DFT results

compound & symmetry & system & theory & result \\
\hline
Cd4HgS4Se & Imm2 & - & PBEsol & hole mass (harmonic mean over directions) 0.188 m_e; shear modulus (Hill average) 16.70 GPa; Young's modulus (Hill average) 45.80 GPa; Poisson's ratio (Hill average) 0.371; longitudinal speed of sound in a polycrystal 3.819 km/s \\
trigonal CsRbZn$_2$P$_2$ & P-3m1, no. 164 & - & LDA & hole mass (harmonic mean over directions) 0.151 m_e \\
SrNiO3 & P63mc & - & SOGGA & hole mass (harmonic mean over directions) 3.829 m_e \\
In3GaSe4 & Cm & sheet, 2 layers & rVV10 & hole mass (harmonic mean over directions) 1.814 m_e \\